Task: estimate the r²SCAN+rVV10 result for a Si atom (bonded to H and 3 Cl) of intact adsorbed SiHCl3 on adsorbate-free Mo(110) (areal coverage of 0.89 per square nanometer) (remark: at best metastable, as a reacted form is lower).
Answer: internuclear distance of the silicon-hydrogen bond 1.47 Å, d_min(Si–Cl) 2.04 Å, Si-Cl bond length (max) 2.05 Å and perpendicular height above the outermost heavy atom of the adsorbate-free substrate 3.5 Å

Task: estimate the r²SCAN+rVV10 result for the ligand transfer F* + AlCl(CH3)2 → CH3* + AlFCl(CH3), which hands CH3 to a top Si atom (originally bonded to 3 O and 1 F) on SiO2(101) (α-cristobalite) with 4.9 F nm⁻² (periodic surface cell, 1.63 nm² in area) (remark: this method missed its lab check on barriers; a higher saddle may lie on the way).
Answer: activation energy E_a, referenced to the adsorbed state 0.84 eV, transition-state energy relative to the separated reactants 0.25 eV, E_a,rev (from an intermediate) 1.57 eV and effective activation energy E_a,eff (largest uphill climb from any state to a later one, desorption included) 0.84 eV

Task: estimate the r²SCAN with semicore states result for an In atom (bonded to 6 O at 2.06 to 2.32 Å) in reduced-density amorphous InGaZnO4 (ρ = 5.24 g cm⁻³) (sample 3, generated by quenching, no defect introduced) (remark: such values missed their lab check, which had only other elements; a learned potential made the glass).
Answer: ¹¹⁵In quadrupolar coupling constant C_Q -114 MHz

Q: What does r²SCAN-D4//ωB97X-D3(BJ) give for gaseous SiF2(OMe) (name: difluoro(methoxo)silicon) (remark: not checked against measurements)?
A: The first vertical ionization energy is 9.38 eV, the adiabatic IE is 8.00 eV, the vertical electron affinity EA_v is 0.96 eV, the adiabatic electron affinity E_ea is 1.81 eV and the vertical electron detachment energy of the anion is 2.67 eV.

Q: What does harmonic transition-state theory on rev-vdW-DF2 give for *RuI2 → *RuI + *I over Ru(0001) (remark: this method missed its lab check on barriers)?
A: The base-10 logarithm of the forward reaction rate constant in s⁻¹ at 200 °C is 11.7, the base-10 logarithm of the forward reaction rate constant in s⁻¹ at 300 °C is 11.8 and the base-10 logarithm of the forward reaction rate constant in s⁻¹ at 400 °C is 11.9.

Q: What does r²SCAN give for F at a vacancy trap site in tungsten (W) (Im-3m) (fluorine uptake from gaseous F2 at a site bordered by 5 W, counting the cost of creating the vacancy) (remark: not checked against measurements)?
A: The solution energy without ZPE correction is 2.23 eV and the zero-point-corrected energy of solution ΔE_sol is 2.24 eV.

Q: What does r²SCAN give for a vacancy of O in monoclinic ZrO2 (P21/c) (on the O site with 3 Zr neighbours at a mean 2.09 Å, net spin 0 μB at charge +2 and 1 μB at charge +1) (remark: such values missed their lab check)?
A: The relaxation energy in charge state +2, from the equilibrium geometry of charge state +1 is 1.07 eV, the mean number of phonons emitted (Huang–Rhys factor) on relaxing in charge state +2 from the charge +1 geometry is 28, the ħΩ (charge +2, +2/+1 configuration coordinate) is 32 meV, the relaxation energy in charge state +1, from the equilibrium geometry of charge state +2 is 1.02 eV, the mean number of phonons emitted (Huang–Rhys factor) on relaxing in charge state +1 from the charge +2 geometry is 26 and the ħΩ (charge +1, +2/+1 configuration coordinate) is 32 meV.

Q: What does harmonic transition-state theory on optB88-vdW//rev-vdW-DF2 give for the reaction Al(C2H5)(Cp)* → Al(Cp)* + C2H5* on Al/Rh-terminated RhAl(110) (remark: the same calculation in rev-vdW-DF2 missed its lab check on barriers)?
A: The base-10 logarithm of the forward reaction rate constant in s⁻¹ at 200 °C is 4.0, the base-10 logarithm of the forward reaction rate constant in s⁻¹ at 300 °C is 5.7, the base-10 logarithm of the forward reaction rate constant in s⁻¹ at 400 °C is 6.9 and the log10 k_b (s⁻¹ per site, unit coverages) at 300 °C is 5.5.

Task: estimate the r²SCAN+rVV10//rev-vdW-DF2 result for the dissociation of adsorbed CH2C(C)CH into adsorbed CH2CC and CH on the Si-terminated (112) surface of tetragonal MoSi2 (remark: not checked against measurements; the surface itself rearranges).
Answer: reaction energy for separately adsorbed reactants and products 0.52 eV

Q: What does harmonic transition-state theory on optB88-vdW//rev-vdW-DF2 give for loss of one H from AlH2(N(CH3)2)* to form AlH(N(CH3)2)* and H* on Al-terminated Al3Ta(110) (remark: the same calculation in rev-vdW-DF2 missed its lab check on barriers)?
A: The base-10 logarithm of the forward reaction rate constant in s⁻¹ at 200 °C is 6.6, the base-10 logarithm of the forward reaction rate constant in s⁻¹ at 300 °C is 7.9, the base-10 logarithm of the forward reaction rate constant in s⁻¹ at 400 °C is 8.9 and the log10 of the reaction probability per incident gas molecule at 300 °C is 0.0.

Q: What does r²SCAN+rVV10 give for a surface Ti atom (bonded to 7 Si, and to F of the adsorbate; 0.1 Å above the adsorbate-free surface's top heavy atom; one of 3 alike) beside reacted WF6 (split into F4W (on Si and Ti), F (on Si and Ti) and F (on Ti)) on bare C54-TiSi2(001) (coverage 0.64 per nm²) (remark: the thin slab distorts; the surface is metastable, as it has a lower form; other products may be lower)?
A: The d_min(Ti–Si) is 2.64 Å, the Ti-Si bond length (max) is 2.85 Å and the bond length between surface Ti and adsorbate F is 1.79 Å.

Task: estimate the r²SCAN+rVV10 result for GeCl4 adsorbed on amorphous Al2O3 surface bearing 7.2 OH groups per nm² (1.11 nm² of surface per supercell) (remark: includes a surface proton's move; one patch of a glass that a learned potential made; the slab has a lower form).
Answer: d_min(Ge_molecule–O_surface) 2.00 Å, d_min(Cl_molecule–H_surface) 2.44 Å, Δd_max(Ge–Cl)/d_0 upon adsorption 5 % and Q_Bader(adsorbate) -0.14 e

Task: estimate the LAK result for SrZn2 (Imma) (relaxed using the r2SCAN functional, a the shortest axis and b the longest).
Answer: average Fermi velocity 5.74 ×10⁵ m/s

Task: estimate the TASK on r²SCAN geometries result for bismuth-doped SiGe (F-43m) with a dopant concentration of 7.3×10²⁰ atoms/cm³ (3.12% of the germanium replaced) (ordered alloy, neutral dopants in a periodic supercell, undoped r2SCAN lattice parameters, without SOC) (remark: the same calculation in HSE06 missed its lab check).
Answer: Drude effective mass of the dopant-free host with as many conduction electrons, modelled with rigid bands 0.353 mₑ and unscreened intraband plasma energy ħω_p of the dopant-free host with the Fermi level rigidly shifted to the same electron density 1.69 eV

Task: estimate the r²SCAN+rVV10 result for a surface Al atom (bonded to 6 Ru and Al, and to O of the adsorbate; 0.2 Å above the adsorbate-free surface's top heavy atom) beside reacted RuO4 (split into O2Ru (on Al and Ru) and 2 × O (on Al and Ru)) on bare RuAl (110) substrate (areal coverage of 1.00 per square nanometer) (remark: other products may be lower).
Answer: d_min(Al–Ru) 2.50 Å, Al-Ru bond length (max) 2.74 Å, bond distance R(Al–Al) 2.99 Å and bond length between surface Al and adsorbate O 1.86 Å

Q: What does r²SCAN give for the silicon–vacancy complex (Si_Al–V_Al) in 2H-aluminum nitride (charge -2, atom: Si with 4 N at 1.68 to 1.81 Å, part of the defect)?
A: The net Bader charge on Si in the ground state is 3.02 e.

Task: estimate the transition-state theory on ωB97M-V//r²SCAN+rVV10 result for the reaction Hf(NMe2)4 → Hf(NMe2)3* + NMe2* (Hf(NMe2)4 = tetrakis(dimethylamido)hafnium) on unpassivated a-HfO2 slab without adsorbates (1.19 nm² surface unit cell, gas-phase pressure of 10 Pa) (remark: r2SCAN+rVV10 missed its lab check on sticking probabilities; one patch of a glass that a learned potential made; other bonds change too).
Answer: log10 of the backward rate constant (s⁻¹) at 250 °C 2.1 and decadic logarithm of the reaction probability per incident molecule at 250 °C 0.0

Task: estimate the rev-vdW-DF2//r²SCAN+rVV10 result for the reaction [C4H9O3P]H* + Hf(MeCp)2Me(OMe) → [C4H9O3P]Hf(MeCp)2(OMe)* + CH4 (Hf(MeCp)2Me(OMe) = methoxo(methyl)bis(methylcyclopentadienyl)hafnium) at a full inhibitor layer of butylphosphonic acid (bound by BuPO3H2 → PC4H10O3* + ½ H2; 5.4 per nm²), less one molecule per cell, on bare Cu(111) (1.48 nm² cell) (remark: not checked against measurements; the reference layer relaxed to a lower form).
Answer: transition-state energy relative to the separated reactants 2.07 eV, activation energy E_a referenced to the adsorbed state 2.60 eV, E(adsorbed products) − E(separated reactants) 1.39 eV and energy of the separated products relative to the separated reactants 0.95 eV

Q: What does rev-vdW-DF2//r²SCAN+rVV10 give for the reaction GeH4(g) + Cl* → GeH3* + HCl(g) (exchange with a surface group; the two bonds swap partners) at a surface Si atom on Cl-terminated Si(110) (slab model with a 1.25 nm² lateral cell) (remark: not checked against measurements; includes the strain of a crowded layer)?
A: The E_a (relative to the adsorbed state) is 3.30 eV, the transition-state energy relative to the separated reactants is 3.14 eV and the ΔE‡_rev (adsorbed products) is 0.42 eV.

Task: estimate the r²SCAN result for S in place of Sc at the Σ = 3 (112) symmetric tilt grain boundary (tilt axis [1-10]) in L1_2 Al3Sc (Sc-site substitution, d = 1.6 Å from the GB plane, GB area per solute 1.64 nm²) (remark: not checked against measurements; the solute relaxes over 1 Å off that site).
Answer: segregation energy relative to a substitutional site in bulk Al3Sc (negative = favorable segregation) -0.61 eV

Q: What does r²SCAN ΔSCF on r²SCAN+rVV10 geometries give for a surface Co atom (bonded to 9 Co, and to Cl and Hf of the adsorbate; 0.1 Å above the adsorbate-free surface's top heavy atom) beside the adsorbed product of the step HfCl4 → HfCl3* + Cl* on adsorbate-free Co(0001) (areal coverage of 1.19 per square nanometer) (remark: its lab check passed, but had no case like this; its calibration, in a metal, may not carry over; the product may have lower forms; about the mean of a spin-split line)?
A: The E_B(Co 2p3/2) (E_F = 0, calibrated to one experimental line) is 778.32 eV.

Task: estimate the r²SCAN-D4/SMD//B3LYP-D4 result for the aqueous cleavage of the Si-O bond of Si(OSiH3)2(OH)-OSiH3 (a cluster model of SiO2) by water (helped by NH4⁺) (3 further explicit waters, etchant at 1 mol/L, associative path) (remark: this method missed its lab check).
Answer: ΔG(separated reactants → reactant complex) at 25 °C 20.5 kJ/mol, ΔG for forming the first intermediate, an adduct, from the separate reactants at 25 °C 77.6 kJ/mol, Gibbs free energy of the second intermediate (adduct) relative to the separated reactants at 25 °C 74.4 kJ/mol and ΔG_PC relative to isolated reactants (T = 25 °C) 26.6 kJ/mol

Q: What does PBE0-D3(BJ)//ωB97X-D3(BJ) give for the gas-phase ion-pair process e⁻ + GaCl(OH) → GaCl⁺ + OH⁻ + e⁻ (remark: not checked against measurements)?
A: The thermochemical threshold at 0 K is 10.28 eV.

Task: estimate the PBEsol+SOC + Landauer transport result for the Σ67 (776)[1-10] symmetric tilt grain boundary in bcc Ta (remark: the same calculation in r2SCAN missed its lab check; may depend on the cell's size).
Answer: resistance-area product 0.845 fΩ m², mean electron reflection probability 59.8 % and specific Landauer conductance (per unit area) 0.7077 ×10¹⁵ S/m²

Q: What does a collision-limit estimate on CCSD(T)//PBE0-D3(BJ) give for the gas-phase reaction Y(NH2)3 → Y(NH2)2 + NH2 (remark: not checked against measurements)?
A: The log10(k∞,max/s⁻¹) at 200 °C is -26.1, the log10(k∞,max/s⁻¹) at 300 °C is -18.4 and the log10(k∞,max/s⁻¹) at 400 °C is -12.9.

Q: What does harmonic transition-state theory on optB88-vdW//rev-vdW-DF2 give for formation of cyclo[CH(O)CHCH2CHCHCH]* and H* from cyclo[CH(O)CHCH2CH2CHCH]* on the Ir(111) facet (remark: the same calculation in rev-vdW-DF2 missed its lab check on barriers)?
A: The base-10 logarithm of the forward reaction rate constant in s⁻¹ at 200 °C is 10.2, the base-10 logarithm of the forward reaction rate constant in s⁻¹ at 300 °C is 10.7, the base-10 logarithm of the forward reaction rate constant in s⁻¹ at 400 °C is 11.1 and the log10 k_b (s⁻¹ per site, unit coverages) at 300 °C is 4.1.

Q: What does r²SCAN+rVV10 give for the reaction Si-O + H2O → Si-OH + H-O of one molecule with one Si-O bond in Si4O5N2 with an amorphous structure (one 1.62 Å bond taken as typical, in a 128° Si–O–Si linkage with 4 O on the attacked Si and 2 Si on the leaving-group O, reactant state with the molecule nearby) (remark: a learned potential made the glass)?
A: The d(Si–O) between the attacked and leaving atoms is 1.62 Å, the internuclear distance r between the attacked silicon and the oxygen of the attacking molecule is 3.55 Å, the distance between the O of the molecule and the transferred H is 0.97 Å and the distance between the leaving O and the transferred H is 4.09 Å.

Q: What does LAK on r²SCAN geometries give for an O atom (bonded to 3 In and 1 Ga; 3.25 Å from the defect) at an O vacancy (charge 0; the missing O was bonded to 2 In, 1 Ga and 1 Zn; nearest metals Ga at 1.5 Å, In at 1.9 Å, Zn at 2.0 Å, In at 2.6 Å and Ga at 3.0 Å) in a-In–Ga–Zn–O with cation ratio In:Ga:Zn = 3:1:2 (remark: such values missed their lab check; a learned potential made the glass)?
A: The ¹⁷O C_Q is -2.58 MHz.

Task: estimate the ωB97X-D3(BJ) result for the reactant complex of the gas-phase reaction Al(CH3CH(CH3)O)(CH3)2 + Si(OH)(OSiH3)3 → Al(OSi(OSiH3)3)(CH3)2 + CH3CH(CH3)OH (singlet; second reactant: a molecular model of a lone silanol; surface modeled: silica).
Answer: d(Al–O) for the bond broken by the reaction 1.77 Å, Mayer bond order of the reaction's scissile Al–O bond 0.81, d(H–O) for the bond broken by the reaction 0.98 Å, Mayer bond order of the reaction's scissile H–O bond 0.86, Al–O separation for the bond created by the reaction 3.47 Å and Mayer bond order of the Al–O bond formed in the reaction 0.03

Task: estimate the B3LYP-D4/C-PCM result for the aqueous cleavage of the Sn-O bond of Sn(OH)3-OSn(OH)3 (a cluster model of SnO2) by HF2⁻ with NH4⁺ (3 further explicit waters, etchant at 1 mol/L, its parts already together, a path on which the metal first binds the new group) (remark: this method missed its lab check; the metal has fewer neighbors than in many solids, so may react far more easily than its film; the metal may hold too few waters; ωB97M-V's barriers on metals are below measured ones; forms with a further bridge, which can be much lower, were left out).
Answer: free-energy increase ΔG at 25 °C between the two states identified by ωB97M-V as setting the barrier 52.2 kJ/mol

Q: What does r²SCAN+rVV10//rev-vdW-DF2 give for the reaction 4/3 RhAl(s) + RhCp(CO)2(g) → 2/3 Al2O3(s) + 7/3 Rh(s) + 23/4 C(s) + 5/4 CH4(g) (remark: this method missed its lab check, putting depositions too far uphill)?
A: The electronic reaction energy ΔE_r is -7.96 eV, the free energy of reaction, ΔG_r, at 200 °C and a partial pressure of 1 bar for each gas is -7.38 eV, the free energy of reaction, ΔG_r, at 300 °C and a partial pressure of 1 bar for each gas is -7.26 eV and the free energy of reaction, ΔG_r, at 400 °C and a partial pressure of 1 bar for each gas is -7.13 eV.

Task: estimate the r²SCAN-D4//ωB97X-D3(BJ) result for the electron-induced heterolytic cleavage RuOF → RuF⁺ + O⁻ in the gas phase (remark: not checked against measurements; a ground state's spin is unsure).
Answer: thermochemical threshold at 0 K 12.03 eV